Q: What does DFT-PBEsol give for Mn2Fe3Pt5 in P4/mmm (using the Mn2Fe3Ni5 cell parameters) (remark: doubtful)?
A: The transverse elastic wave velocity in the polycrystal is 3.817 km s⁻¹ and the θ_D from the mean sound velocity is 574.8 K.

Task: estimate the SevenNet-0 (machine-learned potential) result for La4GeAsSe2 in Imma (Imma site ordering, fraction of unlike pairs = 62%).
Answer: transverse elastic wave velocity in the polycrystal 1.919 km s⁻¹ and θ_D from the mean sound velocity 207.8 K

Q: What does DFT-PBEsol give for Sr3PbCu2O6 in P-1 (P-1 site ordering, fraction of unlike pairs = 44%)?
A: The transverse elastic wave velocity in the polycrystal is 2.776 km s⁻¹ and the θ_D from the mean sound velocity is 379.6 K.

Q: What does DFT-PBEsol give for GdCoPb5 in P4/mmm?
A: The transverse elastic wave velocity in the polycrystal is 1.131 km s⁻¹ and the θ_D from the mean sound velocity is 129.4 K.

Q: What does DFT-PBEsol give for Y2MnZn4Ga3 in P-4m2?
A: The transverse elastic wave velocity in the polycrystal is 2.563 km s⁻¹ and the θ_D from the mean sound velocity is 328.1 K.

Q: What does DFT-PBEsol give for Na2YScTe4 in P2/m?
A: The transverse elastic wave velocity in the polycrystal is 2.034 km s⁻¹ and the θ_D from the mean sound velocity is 217.8 K.

Q: What does DFT-r2SCAN give for Pt5Mn in P4/mmm (remark: not the ground state)?
A: The transverse elastic wave velocity in the polycrystal is 1.960 km s⁻¹ and the θ_D from the mean sound velocity is 265.5 K.

Q: What does PET-OMat-S (machine-learned potential) give for Mg3Y2Lu2Co2 in C2/m (C2/m order with 75% unlike pairs)?
A: The transverse elastic wave velocity in the polycrystal is 2.067 km s⁻¹ and the θ_D from the mean sound velocity is 240.0 K.

Q: What does DFT-PBEsol give for Na2HI in P4/mmm?
A: The transverse elastic wave velocity in the polycrystal is 1.964 km s⁻¹ and the θ_D from the mean sound velocity is 216.4 K.

Task: estimate the DFT-r2SCAN result for IrPt4Ni3 in I4/mmm.
Answer: transverse elastic wave velocity in the polycrystal 2.488 km s⁻¹ and θ_D from the mean sound velocity 347.7 K

Task: estimate the DFT-r2SCAN result for Ag3Mn3VTe8 in R-3m.
Answer: transverse elastic wave velocity in the polycrystal 1.591 km s⁻¹ and θ_D from the mean sound velocity 180.4 K

Task: estimate the DFT-PBEsol result for GaAl4Sb5 in I-4m2.
Answer: transverse elastic wave velocity in the polycrystal 2.558 km s⁻¹ and θ_D from the mean sound velocity 275.2 K

Q: What does MACE-MPA-0 (machine-learned potential) give for BeZnSi2As4 in P1?
A: The transverse elastic wave velocity in the polycrystal is 2.943 km s⁻¹ and the θ_D from the mean sound velocity is 355.0 K.

Q: What does DFT-r2SCAN give for Mn2Rh3Ge in P-3m1 (pressure: 6 GPa)?
A: The transverse elastic wave velocity in the polycrystal is 3.253 km s⁻¹ and the θ_D from the mean sound velocity is 455.1 K.

Q: What does DFT-r2SCAN give for SbInO3 in Pnma?
A: The transverse elastic wave velocity in the polycrystal is 2.891 km s⁻¹ and the θ_D from the mean sound velocity is 403.8 K.

Task: estimate the DFT-PBEsol result for Cs2AuAs in Cmcm.
Answer: transverse elastic wave velocity in the polycrystal 0.978 km s⁻¹ and θ_D from the mean sound velocity 99.86 K

Q: What does DFT-PBEsol give for CrVTiN3 in P3m1 (remark: not the ground state)?
A: The transverse elastic wave velocity in the polycrystal is 5.395 km s⁻¹ and the θ_D from the mean sound velocity is 866.5 K.

Task: estimate the MACE-MPA-0 (machine-learned potential) result for Ta3WAs4 in P-1.
Answer: transverse elastic wave velocity in the polycrystal 2.503 km s⁻¹ and θ_D from the mean sound velocity 323.2 K

Q: What does DFT-PBEsol give for BaAuSn in Pmmm?
A: The transverse elastic wave velocity in the polycrystal is 1.535 km s⁻¹ and the θ_D from the mean sound velocity is 163.7 K.

Q: What does PET-OMAD-S (machine-learned potential) give for Cu2B2S3Se in Pc?
A: The transverse elastic wave velocity in the polycrystal is 3.612 km s⁻¹ and the θ_D from the mean sound velocity is 492.3 K.

Task: estimate the DFT (LDA) result for PuGa3 in Pm-3m.
Answer: transverse elastic wave velocity in the polycrystal 2.493 km s⁻¹ and θ_D from the mean sound velocity 314.5 K

Task: estimate the DFT-PBEsol result for Co4Ga3Sn in R-3m.
Answer: transverse elastic wave velocity in the polycrystal 2.698 km s⁻¹ and θ_D from the mean sound velocity 389.6 K

Q: What does DFT-PBEsol give for Fe6IrSi in R-3m (using the Fe6IrGa cell parameters)?
A: The transverse elastic wave velocity in the polycrystal is 2.696 km s⁻¹ and the θ_D from the mean sound velocity is 395.0 K.

Task: estimate the SG4 result for GaAl4P2As3 in I-4m2.
Answer: transverse elastic wave velocity in the polycrystal 3.421 km s⁻¹ and θ_D from the mean sound velocity 406.6 K